GGA-PBEsol predicts that Ba2CuAgCd2S5 (Cm) (+1.5% biaxial strain in the (001) plane) has an E_strain of 3.069 meV/atom and a mean biaxial stress (tension positive) of 1.424 GPa.